Computed values

Crystal & Symmetry & System & Functional & Remark & Result \\
\hline
Rh₂Co₁₂NiPt & I4/mmm & - & GGA-PBEsol & - & total magnetic moment per atom 1.37 μ_B/atom \\
CrCo₃ & I4/mmm & - & SevenNet-0 (machine-learned potential) & - & lowest zone-center optical phonon frequency (negative if imaginary) 131.9 1/cm \\
Mn2MoWPt2Ni2 & Fmmm & - & GGA-PBEsol & doubtful & average volume per atom 12.9 Å3/atom \\
SnTiO₃ & P2₁/m & (0 1 0) facet, 5.6 Å thick & r²SCAN & - & ionization potential 5.56 eV \\
Mg₄LaZn & Pmma & neutral Mg_{Zn}, 24-atom supercell, referenced to the pure elements & optB86b-vdW & doubtful: it includes the strain energy of another functional's geometry & energy of formation 0.78 eV \\
Ir₃Rh & I4/mmm & - & GGA-PBEsol & - & average volume per atom 13.9 Å3/atom \\
Ti₂VC₃ & I4/mmm & (1 0 0) facet, 4.5 Å thick & r²SCAN & - & mean nearest-neighbor separation 2.055 Å; geometric slab thickness excluding atomic radii 3.085 Å; shortest interatomic distance 1.989 Å \\
RhNiCu6 & P4/mmm & neutral Cu vacancy (next to 8 Cu and 4 Ni), 32-atom cell & r2SCAN+SOC & - & DOS within ~0.4 eV of E_F 0.800 states/eV per atom \\
Cu₆Al & R-3m & (11-20) facet, 3.9 Å thick & HSE & doubtful: it includes the strain energy of another functional's geometry & surface energy σ 1.41 J/m2 \\
Sr2ScZrO6 & P21/c & (010) surface, 8.7 Å film & HSE & doubtful: it includes the strain energy of another functional's geometry & surface energy σ 1.04 J/m2 \\
La₃Te₂S & P-3m1 & - & BEEF-vdW & - & DOS within ~0.4 eV of E_F 0.779 states/eV per atom \\
V₃Ru & Cmcm & Ta_{V} (site 1 of 2), 4.17% Ta substitution & r²SCAN & - & length of lattice vector a 5.987 Å; lattice constant b 8.426 Å; lattice parameter c 4.222 Å; ⟨d⟩ from the doped site to its 14 NNs 2.783 Å; relative change in volume per atom 1.186 % \\
Zr₆NbMoC₈ & C2/m & - & r2SCAN-L & - & DOS within ~0.4 eV of E_F 0.254 states/eV per atom \\
ScAuAgGa & F-43m & (110) surface, 4.6 Å film & DFT-LDA & - & DOS within ~0.2 eV of E_F 0.539 states/eV per atom \\
theta-TaN & P-6m2 & Cl_{N}, substitution level 1/18 & rev-vdW-DF2 & - & DOS within ~0.4 eV of E_F 0.158 states/eV per atom \\
UPdCu₄ & F-43m & neutral V_{Pd}, 24-atom supercell, referenced to the pure elements & PET-MAD-S 1.6+D3(BJ) (machine-learned potential) & - & energy of formation 3.26 eV \\
Ca₂Ru₂O₇ & Imma & Ir_{Ru} (site 1 of 2), substitution level 1/8 & r²SCAN & doubtful: the cell isn't fully relaxed & DOS within ~0.4 eV of E_F 0.227 states/eV per atom; spin polarisation in the vicinity of the Fermi level -14.79 %; total spin magnetic moment of the cell 2.107 μB; largest atomic spin magnetic moment 1.680 μB \\
ordered Sc₀.₅Ga₀.₅N & Cm & (0 1 0) facet, 5.1 Å thick & GGA-PBEsol & - & ionization potential 4.37 eV \\
Hf₂GaBi₃ & P-4m2 & - & r²SCAN & - & DOS within ~0.4 eV of E_F 0.413 states/eV per atom \\
NiAgIn₂ & Imm2 & (0 1 0) facet, 10.8 Å thick & r²SCAN & - & mean nearest-neighbor separation 2.638 Å; geometric slab thickness excluding atomic radii 9.016 Å; shortest interatomic distance 2.565 Å \\
MgYRh₄Sb₂ & R-3m & (11-20) facet, 8.9 Å thick & HSE & doubtful: it includes the strain energy of another functional's geometry & surface energy σ 1.17 J/m2 \\
YAgSSe & R-3m & (10-11) facet, 11.2 Å thick & r²SCAN & - & ionization potential 5.41 eV \\
Ga5N2P2As & Imm2 & (100) surface, 3.6 Å film & GGA-PBEsol & - & E_vac − E_CBM 4.15 eV \\
Be2Ge2PSb3 & C2 & - & MACE-MPA-0+D3(BJ) (machine-learned potential) & - & polycrystalline shear modulus in the Voigt-Reuss-Hill approximation 28.59 GPa; Young's modulus (Voigt–Reuss–Hill average) 75.42 GPa; frequency of the highest optical mode at Γ in the computed cell 543.2 1/cm; Poisson's ratio (Hill) 0.319; isotropic aggregate V_P 4.585 km/s; isotropic aggregate V_S 2.364 km/s \\
La2FeIn8 & P4/mmm & K substituting for La, 1 in 8 & r²SCAN & not the ground state & length of lattice vector a 4.748 Å; lattice parameter c 12.43 Å; ⟨d⟩ from the doped site to its 13 NNs 3.380 Å; relative change in volume per atom 0.256 % \\
LiLa₂FeO₆ & R-3 & Si_{Li}, substitution level 1/4 & r²SCAN & not the ground state & total spin magnetic moment of the cell 15 μB; largest atomic spin magnetic moment 3.185 μB \\
MgHgZnS₃ & Imm2 & - & HSE & - & formation energy -0.89 eV per atom \\
AgZn₂BO₄ & I-42m & (1 0 0) facet, 4.7 Å thick & r²SCAN & - & surface energy σ 1.43 J/m2 \\
Al₂Ge₂O₇ & P2₁/c & (0 1 0) facet, 4.8 Å thick & DFT-LDA & - & E_vac − E_CBM 4.87 eV \\
Au₅Ga₂SnPb & Cm & - & optPBE-vdW & - & DOS within ~0.4 eV of E_F 0.368 states/eV per atom \\
NbRh₃ & Pm-3m & - & HSE & - & theoretical band-gap energy 0.00 eV \\
UMoC₂ & Pnma & (0 0 1) facet, 16.5 Å thick & LDA+SOC & doubtful: it includes the strain energy of another functional's geometry & surface energy σ 3.40 J/m2 \\